Simulation summary

hexagonal ordered Si0.5Ge0.5 (P6_3/mmc) by PBEsol -> DOS near E_F (about ±0.2 eV) 0.363 states/eV per atom
ZnGeNAs (P3m1), at 5 GPa by PBE -> DOS near E_F (about ±0.2 eV) 0.510 states/eV per atom